DFT (r2SCAN) gives Sc5Sn3 [#193] (r2SCAN-optimized geometry) a product ρλ of resistivity and mean free path (constant mean free path, along a) of 39.3 ×10⁻¹⁶ Ω m², a product ρλ of resistivity and mean free path (constant mean free path, along c) of 32.4 ×10⁻¹⁶ Ω m² and a product ρλ of resistivity and mean free path (constant mean free path, from the conductivity's mean over directions) of 36.7 ×10⁻¹⁶ Ω m².